Calculated properties

With PBEsol+DMFT, we obtain for tetragonal Sn4Co (P4/nbm, No. 125) ((001) in-plane biaxial strain of +0.5%) a maximum long-time d-shell magnetic moment in the paramagnetic phase of 0.127 μ_B, a max. instantaneous d moment of 1.365 μ_B and a m*/m_band of 1.194.